PBEsol run on Bi_6 supported on the 0.5 ML (2×1) phase of O chemisorbed in the threefold hollows of Mo(110), lowest form found, unreacted with the surface (remark: the same calculation in r2SCAN+rVV10 missed its lab check; a larger cell may hold a lower, longer shape; rests on an intact structure that is metastable against reacting with the surface; the flat form isn't level) finished: reaction energy for cluster(N) → cluster(N−1) + isolated adatom, all adsorbed = 0.00 eV